Simulation summary

crystal; space group; theory; result
CaY2Se4; Pnma; r²SCAN+rVV10; "electron density of states mass 0.57 m_e; effective density of conduction states at 300 K 1.1e+19 per cm³; distance to the next conduction band 0.17 eV; hole mass 0.64 m_e; hole density of states mass 1.0 m_e; effective density of valence states at 300 K 2.7e+19 per cm³"
SrCu2GeSe4; Ama2; r2SCAN meta-GGA; "electron density of states mass 0.97 m_e; effective density of conduction states at 300 K 2.4e+19 per cm³; distance to the next conduction band 0.49 eV; hole mass 1.0 m_e; hole density of states mass 1.8 m_e; effective density of valence states at 300 K 6.1e+19 per cm³"
NaCuUSe3; Cmcm; r2SCAN meta-GGA; "electron density of states mass 3.3 m_e; effective density of conduction states at 300 K 1.5e+20 per cm³; distance to the next conduction band of its spin 0.18 eV; distance to the conduction bottom of the other spin 1.06 eV; hole mass 3.7 m_e; hole density of states mass 3.2 m_e"
monoclinic calcium gallium iodide CaGa2I8; C2/m; r²SCAN+rVV10; "electron density of states mass 0.76 m_e; effective density of conduction states at 300 K 1.7e+19 per cm³; distance to the next conduction band 0.49 eV; hole mass 2.6 m_e; hole density of states mass 6.3 m_e; effective density of valence states at 300 K 4e+20 per cm³"
C14H12N2O4SZn; P-1; r²SCAN+rVV10; "electron density of states mass 4.8 m_e; effective density of conduction states at 300 K 2.6e+20 per cm³; distance to the next conduction band 0.11 eV; hole mass 10 m_e; hole density of states mass 8.6 m_e; effective density of valence states at 300 K 6.3e+20 per cm³"
cubic Sr2NiCmO6; Fm-3m; r²SCAN+U; "electron density of states mass 1.3 m_e; effective density of conduction states at 300 K 3.9e+19 per cm³; distance to the next conduction band of its spin 1.98 eV; distance to the conduction bottom of the other spin 2.41 eV; hole mass 0.29 m_e; hole density of states mass 0.91 m_e"
TlScF4; C2/c; r2SCAN meta-GGA; "electron density of states mass 3.0 m_e; effective density of conduction states at 300 K 1.3e+20 per cm³; distance to the next conduction band 0.05 eV; hole mass 2.3 m_e; hole density of states mass 2.6 m_e; effective density of valence states at 300 K 1e+20 per cm³"
hexagonal LiMnO4·3H2O; P6_3mc; r²SCAN+rVV10; "electron density of states mass 25 m_e; effective density of conduction states at 300 K 3.2e+21 per cm³; distance to the next conduction band 0.00 eV; hole mass 14 m_e; hole density of states mass 19 m_e; effective density of valence states at 300 K 2.1e+21 per cm³"
monoclinic strontium rhodium fluoride Sr2RhF7; P2_1/c; r2SCAN meta-GGA; "electron density of states mass 7.8 m_e; effective density of conduction states at 300 K 5.4e+20 per cm³; distance to the next conduction band 0.00 eV; hole density of states mass 30 m_e; effective density of valence states at 300 K 4.1e+21 per cm³; distance to the next valence band 0.00 eV"
MgCd2O3; Cc; r2SCAN meta-GGA; "electron density of states mass 0.22 m_e; effective density of conduction states at 300 K 2.5e+18 per cm³; distance to the next conduction band 4.32 eV; hole mass 2.5 m_e; hole density of states mass 3.1 m_e; effective density of valence states at 300 K 1.3e+20 per cm³"
monoclinic sodium manganese palladium oxide Na2Mn2PdO6; C2/m; r²SCAN+U; "electron density of states mass 4.1 m_e; effective density of conduction states at 300 K 2.1e+20 per cm³; distance to the next conduction band of its spin 0.30 eV; hole mass 9.6 m_e; hole density of states mass 10 m_e; effective density of valence states at 300 K 8.5e+20 per cm³"
Ag2Ga2Te3Se; C2; r²SCAN+rVV10; "electron density of states mass 0.090 m_e; effective density of conduction states at 300 K 6.7e+17 per cm³; distance to the next conduction band 1.41 eV; hole mass 0.39 m_e; hole density of states mass 0.46 m_e; effective density of valence states at 300 K 7.8e+18 per cm³"
monoclinic sodium beryllium indium bromide NaBeInBr4; P2_1/m; r²SCAN+rVV10; "electron density of states mass 0.77 m_e; effective density of conduction states at 300 K 1.7e+19 per cm³; distance to the next conduction band 0.38 eV; hole mass 0.91 m_e; hole density of states mass 1.5 m_e; effective density of valence states at 300 K 4.4e+19 per cm³"
triclinic platinum indium fluoride PtInF6; P-1; r2SCAN meta-GGA; "electron density of states mass 2.3 m_e; effective density of conduction states at 300 K 8.7e+19 per cm³; distance to the next conduction band of its spin 0.49 eV; hole mass 28 m_e; hole density of states mass 15 m_e; effective density of valence states at 300 K 1.5e+21 per cm³"
monoclinic Li3Fe(CO3)(PO4); P2_1/m; r²SCAN+U; "electron density of states mass 27 m_e; effective density of conduction states at 300 K 3.5e+21 per cm³; distance to the next conduction band of its spin 0.00 eV; hole mass 9.3 m_e; hole density of states mass 13 m_e; effective density of valence states at 300 K 1.2e+21 per cm³"
matlockite-type TbOCl; -; r2SCAN meta-GGA; "electron density of states mass 0.52 m_e; effective density of conduction states at 300 K 9.4e+18 per cm³; distance to the next conduction band 0.23 eV; hole mass 1.7 m_e; hole density of states mass 5.0 m_e; effective density of valence states at 300 K 2.8e+20 per cm³"